## KTaO3 (potassium tantalate) in No. 221, neutral vacant oxygen site, pure-element reservoirs, 40-atom supercell
DFT-r2SCAN results
defect formation energy: 6.56 eV

## ordered In0.75Al0.25P in No. 38
DFT-PBE results
electron effective mass: 0.10 mₑ

## GaAlNP in No. 25, neutral vacant nitrogen site, supercell size: 32 atoms
DFT-PBE results
mean outward NN displacement Δr around the defect: 0.104 Å
maximum atomic displacement in the host lattice: 0.247 Å

## FePt2Co in No. 123
DFT-PBEsol results
average DOS within approximately ±0.4 eV of the Fermi level: 0.867 states/eV per atom
spin polarization near EF: -39.01 %
highest spin moment of any atom: 3.019 μB